[PBEsol+SOC] MgLa₂CoO₆ in R3̄, No. 148: magnetic moment = 0.10 Bohr magnetons per atom